Formula & System & Method & Remark & Result \\
\hline
amorphous indium gallium zinc oxide with an atomic ratio of In:Ga:Zn = 5:1:3 & O vacancy holding one H (charge 0; as H on metal; the missing O was bonded to 2 In and 2 Zn; nearest metals Zn at 2.0 Å, In at 2.1 Å, In at 2.1 Å, Zn at 3.2 Å and Zn at 3.5 Å) & HSE06 & not checked against measurements; a learned potential made the glass; it may ionize in a larger cell & relative energy referenced to the average of the two adjacent charge states (if positive, not stable at any Fermi level) 0.98 eV \\
a-InGaZnO$_{4}$ (cooling rate 3 K/ps) & interstitial H (charge 0; as H on metal; nearest metals Zn at 1.7 Å, Zn at 1.8 Å, Ga at 2.9 Å, Zn at 3.4 Å and Zn at 3.5 Å) & HSE06 & not checked against measurements; a learned potential made the glass & ΔE vs. mean of neighbouring charge states (positive if this form is never stable, hydride at -1 only) 2.47 eV \\
amorphous Ga-Zn-O with Ga:Zn = 1:1 & O vacancy with one H 3.2 Å away (charge 0; as H on metal; the missing O was bonded to 2 Ga and 1 Zn; the metals nearest to the vacant site are Ga at 1.6 Å, Zn at 1.7 Å, Zn at 2.6 Å, Ga at 3.1 Å and Ga at 3.2 Å) & HSE06 & not checked against measurements; a learned potential made the glass & relative energy referenced to the average of the two adjacent charge states (if positive, not stable at any Fermi level) 1.22 eV \\
amorphous In-Ga-Zn oxide (In:Ga:Zn = 1:1:2) & O vacancy with one H 3.4 Å away (charge 0; as H on metal; the missing O was bonded to 2 Ga and 1 Zn; the metals nearest to the vacant site are Ga at 1.3 Å, Ga at 2.0 Å, Zn at 2.6 Å, Zn at 3.1 Å and Zn at 3.4 Å) & HSE06 & not checked against measurements; a learned potential made the glass; a separate and much higher structure than the next lower charge's & relative energy referenced to the average of the two adjacent charge states (if positive, not stable at any Fermi level) 2.17 eV \\
glassy Ga$_{2}$O$_{3}$ & O vacancy (charge +1; the missing O was bonded to 3 Ga; nearest metals Ga at 1.5 Å, Ga at 1.8 Å, Ga at 2.3 Å, Ga at 3.2 Å and Ga at 3.3 Å) & HSE06 & not checked against measurements; a learned potential made the glass & relative energy referenced to the average of the two adjacent charge states (if positive, not stable at any Fermi level) 1.46 eV \\
amorphous indium gallium zinc oxide with an atomic ratio of In:Ga:Zn = 3:2:1 & O vacancy with one H 3.4 Å away (charge 0; as H on metal; the missing O was bonded to 1 Ga and 3 Zn; the metals nearest to the vacant site are Zn at 1.7 Å, Ga at 1.8 Å, Zn at 2.0 Å, In at 3.2 Å and Ga at 3.5 Å) & HSE06 & not checked against measurements; a learned potential made the glass & relative energy referenced to the average of the two adjacent charge states (if positive, not stable at any Fermi level) 1.57 eV \\